First-principles data

RbK2PaF8 [I-4m2] by DFT (r2SCAN) → average QTAIM charge of Rb 0.91 e, average QTAIM charge of K 0.91 e, average QTAIM charge of Pa 3.29 e, average QTAIM charge of F -0.75 e
Ta$_{4}$GeB$_{3}$ [P6$_{3}$/mmc] by DFT (r2SCAN) → DOS at E$_{F}$ 0.31 per eV per atom
NH$_{4}$Ti(C$_{2}$O$_{4}$)$_{2}$·2H$_{2}$O [P6$_{4}$22] by r²SCAN+U+rVV10 → single-crystal elastic constant C11 70.3 GPa, single-crystal elastic constant C12 40.6 GPa, single-crystal elastic constant C13 42.0 GPa, single-crystal elastic constant C33 54.0 GPa, single-crystal elastic constant C44 13.7 GPa
Zr$_{3}$NiPt$_{2}$ZnAl$_{2}$ [Amm2] by DFT (r2SCAN) → (ρλ)_max (worst transport axis) 83.3 ×10⁻¹⁶ Ω m²